Simulation summary

formula  space group  system  functional  remark  result
monoclinic Li$_2$PbGeS$_3$Se  Cm, monoclinic  (010) surface plane, 9.2 Å thick  PBEsol  -  theoretical bandgap energy 2.0 eV
rhombohedral PdAu$_2$  R-3m, rhombohedral  -  r²SCAN  -  formation energy from the elements -0.1 eV per atom
RbCl3  P-1  (100) surface, 16.5 Å film  HSE06  -  theoretical direct band gap 3.813 eV
rhombohedral barium bismuthate  -  (10-10) surface plane, 5.3 Å thick  PBEsol  -  E$_{vac}$ − E$_F$ 4.8 eV
tetragonal Pt$_4$Ni$_5$  I4/mmm, tetragonal  (100) surface plane, 7.8 Å thick  PBEsol  -  E$_{vac}$ − E$_F$ 5.0 eV
rhombohedral AuCu$_5$Sn$_6$  R-3, rhombohedral  -  r²SCAN  -  cell parameter a 7.245 Å; c lattice constant 15.32 Å; theoretical density 8.777 g/cc; avg. NN distance r$_{NN}$ 2.594 Å; smallest interatomic separation 2.506 Å
monoclinic Ir$_4$In$_3$Sn$_3$  P2/m, monoclinic  -  PBEsol+SOC  -  mean density of states in a window of roughly ±0.4 eV centred on E$_F$ 0.406 states/eV per atom
Sc2Co3Ga  P63/mmc  -  HSE06  doubtful: the cells may be in different spin or electronic states, so their differences needn't come from the stated change  mean density of states in a window of roughly ±0.4 eV centred on E$_F$ 0.551 states/eV per atom
monoclinic Ta$_4$V$_2$Si$_5$  C2/c, monoclinic  antimony atom occupying a silicon lattice site (Sb$_\text{Si}$) (next to 3 Si, 5 Ta and 2 V), substituted fraction x = 1/20  r²SCAN  -  substitution energy E$_{sub}$ 2.4 eV
La6Al7  R-3m  -  PBEsol  -  frequency of the lowest Γ-point optical mode (negative values denote imaginary frequencies) 54.13 cm^-1
Co2NbGe2  I4/mmm  -  HISS+SOC  -  theoretical bandgap energy 0.0 eV
Mg3Zn3S4Se2  Cm  -  HSE06  doubtful: it includes the strain energy of another functional's geometry  formation energy from the elements -1.2 eV per atom
monoclinic InGa$_2$Al$_2$Sb$_5$  Cm, monoclinic  lead atom occupying a gallium lattice site (Pb$_\text{Ga}$) (site 1 of 2), substituted fraction x = 1/6  r2SCAN+rVV10  doubtful  substitution energy E$_{sub}$ 1.2 eV
rhombohedral Y$_8$As$_3$PS$_3$  R-3m, rhombohedral  neutral phosphorus-on-sulfur antisite (P$_\text{S}$), 30-atom supercell, referenced to the pure elements  LDA  doubtful: it includes the strain energy of another functional's geometry  energy of formation 1.0 eV
tetragonal Fe$_2$TlS$_2$  I4/mmm, tetragonal  nickel atom occupying an iron lattice site (Ni$_\text{Fe}$), substituted fraction x = 1/10  MS0  -  mean density of states in a window of roughly ±0.4 eV centred on E$_F$ 0.603 states/eV per atom
monoclinic BaSeAsPO$_8$  Cm, monoclinic  -  PBEsol  doubtful  hole conductivity effective mass (directional harmonic mean) 2.952 m_0
monoclinic Sc$_6$Ge$_2$PTe$_3$  C2/m, monoclinic  (010) surface plane, 5.9 Å thick  LDA  doubtful: it includes the strain energy of another functional's geometry  E$_{surf}$ 1.4 J m⁻²
tetragonal CuInSn$_2$  P4/mmm, tetragonal  (110) surface plane, 9.1 Å thick  HSE06  doubtful: it includes the strain energy of another functional's geometry  E$_{surf}$ 0.3 J m⁻²
tetragonal La$_5$P$_4$S  I4/mmm, tetragonal  (110) surface plane, 11.9 Å thick  r2SCAN-L  -  mean density of states in a window of roughly ±0.2 eV centred on E$_F$ 0.240 states/eV per atom
rhombohedral cadmium cyanamide  R-3m, rhombohedral  (11-20) surface plane, 5.3 Å thick  PET-OMAD-S (machine-learned potential)  -  E$_{surf}$ 0.5 J m⁻²
RaThN2  P63/mmc  neutral Th vacancy, 32-atom cell  PBEsol  doubtful: the moment doesn't fit the electron count, so bands are partly filled on this k-mesh  net spin magnetisation per cell 3.731 μ_B; largest atomic spin magnetic moment 0.382 μ_B
orthorhombic Ti$_5$Ge  Cmmm, orthorhombic  -  LDA+SOC  -  formation energy from the elements -0.3 eV per atom
orthorhombic CsCuCdSe$_2$  Cmme, orthorhombic  -  r²SCAN  -  cell parameter a 6.685 Å; unit-cell parameter b 14.69 Å; c lattice constant 6.118 Å; theoretical density 5.161 g/cc; avg. NN distance r$_{NN}$ 2.634 Å; average distance from Se to the nearest atom 2.262 Å
monoclinic Ca$_4$Cu$_3$NiSi$_8$  C2/m, monoclinic  -  HSE06  -  mean density of states in a window of roughly ±0.4 eV centred on E$_F$ 0.226 states/eV per atom; formation energy referenced to the P63/mmc phases of CaNiSi$_2$ and CaCuSi$_2$ -5.956 meV/atom